{"compound": "gaseous CoCl2(AsH3)", "method": "r²SCAN-D4//PBE0-D3(BJ)", "relative energy of the broken-symmetry doublet (quartet = 0) [kJ/mol]": 40.7}
{"compound": "4H-SiC(11-20) surface covered with nitrided SiO2", "system": "N atom (bonded to 1 H at 1.01 Å and 2 Si at 1.73 to 1.75 Å; bonded to the added H; 0.7 Å into the 4H-SiC from the interface) at a Si vacancy with added 4 H (charge 0; 1.9 Å into the 4H-SiC from the interface) in a stack", "method": "DFT-HSE06", "remark": "one small model of the interface", "IAO-derived net atomic charge q(N) in the ground state [e]": -1.03}
{"compound": "amorphous La2Si2O7", "system": "reaction Si-O + H2O → Si-OH + H-O of one molecule with one Si-O bond, at one 1.62 Å bond picked for a low product, with the attacked Si bonded to 4 O, and the leaving O to 1 Si and 2 La at angles of 100° and 145° to the bond", "method": "r²SCAN+rVV10", "remark": "barely checked against measurements; a learned potential made the glass; other bonds change too; probably about 0.2 eV too low, to judge by coupled cluster on molecules; the search is unsure in glasses with a metal; includes the molecule's move from another atom, where it may react more easily; a higher saddle may lie on the way", "energy barrier relative to the most stable pre-reaction complex at the bond [eV]": 1.18}
{"compound": "reaction SiCl2SiCl3* → SiCl3* + SiCl2* on Si-terminated tetragonal MoSi2(112) precovered with 3.2 CH per nm²", "system": "surface cell area 1.24 nm²", "method": "rev-vdW-DF2", "remark": "this method missed its lab check on clean surfaces' barriers; the barrier may be too high, as the path starts above the reactants' lowest state; the surface itself rearranges", "transition-state energy relative to the adsorbed reactant [eV]": 0.81}